First-principles data

r²SCAN+U gives Mn8O21 (P-1) an E<sub>form</sub> of -1.10 eV/atom.

r²SCAN+rVV10 gives NaSrTbCl<sub>6</sub> (No. 163) an E<sub>form</sub> of -2.63 eV/atom.

r2SCAN meta-GGA predicts that YbNi<sub>2</sub>Ge (No. 194) has an E<sub>form</sub> of -0.51 eV/atom.

r2SCAN meta-GGA gives SrRuGa<sub>2</sub> (No. 166) an E<sub>form</sub> of -0.39 eV/atom.

r2SCAN meta-GGA predicts that Ti5Fe4In (P4/mmm) has an E<sub>form</sub> of -0.21 eV/atom.

r2SCAN meta-GGA predicts that AcRuO<sub>4</sub>Br (No. 12) has an E<sub>form</sub> of -1.89 eV/atom.

r²SCAN+U+rVV10 predicts that CsCa<sub>3</sub>Cu<sub>4</sub>Cl<sub>12</sub> (No. 155) has an E<sub>form</sub> of -1.71 eV/atom.

r2SCAN meta-GGA predicts that Li<sub>3</sub>PtRh<sub>3</sub>O<sub>8</sub> (No. 166) has an E<sub>form</sub> of -1.25 eV/atom.

r²SCAN+rVV10 gives KCeSe<sub>2</sub> (No. 166) an E<sub>form</sub> of -2.03 eV/atom.

r²SCAN+rVV10 predicts that Na<sub>3</sub>Sr<sub>3</sub>Sb<sub>2</sub>P (No. 189) has an E<sub>form</sub> of -1.00 eV/atom.

r2SCAN meta-GGA gives Ca<sub>2</sub>CoAl<sub>4</sub>Ge<sub>2</sub> (No. 139) an E<sub>form</sub> of -0.56 eV/atom.

r2SCAN meta-GGA gives K<sub>2</sub>ScNp<sub>3</sub>O<sub>12</sub> (No. 166) an E<sub>form</sub> of -2.88 eV/atom.

r2SCAN meta-GGA predicts that Pd<sub>2</sub>RhSe<sub>4</sub> (No. 2) has an E<sub>form</sub> of -0.36 eV/atom.

r²SCAN+rVV10 predicts that Ba<sub>2</sub>Ag<sub>4</sub>SnSb<sub>3</sub> (No. 115) has an E<sub>form</sub> of -0.57 eV/atom.

r²SCAN+rVV10 gives NaTaBr6 (R-3) an E<sub>form</sub> of -1.21 eV/atom.

r²SCAN+rVV10 gives Cs<sub>2</sub>Mg<sub>3</sub>I<sub>8</sub> (No. 12) an E<sub>form</sub> of -1.35 eV/atom.